First-principles data

Y-doped Co Σ5(310) grain boundary by DFT (PBE) => grain boundary segregation energy -2.26 eV per solute, segregation energy E_seg of the most weakly bound solute atom -2.26 eV, GB excess volume 1.38 angstrom